Pb2CdSn3Te6 (lead cadmium tin telluride) (P4/mmm, No. 123) (under uniaxial strain of +1% in the [110] direction, other dimensions fixed) was studied in GGA-PBE, where its strain-induced change in total energy equals 1.038 meV/atom and its axial stress under uniaxial loading (tensile positive) equals 0.973 GPa.
Within GGA-PBE, Cu4InGa3O8 (copper indium gallium oxide) (P-3m1, No. 164) ((0001) biaxial strain, ε = -1.5%) is found to have a strain-induced change in total energy of 4.280 meV/atom and an average in-plane stress (σxx + σyy)/2 (tensile > 0) of -3.587 GPa.
Within GGA-PBE, CsScMo2O8 (cesium scandium molybdenum oxide) (P-3m1, No. 164) (under uniaxial strain of -1% in the [1-100] direction) is found to have a strain-induced change in total energy of 0.373 meV/atom and an axial stress under uniaxial loading (tensile positive) of -0.607 GPa.
Sr3ZrTi2O9 (Cmmm) (-0.75% biaxial strain in the (001) plane) was studied in rigid-ion Morse (force field), where its strain-induced change in total energy equals 1.584 meV/atom and its average in-plane stress (σxx + σyy)/2 (tensile > 0) equals -2.676 GPa.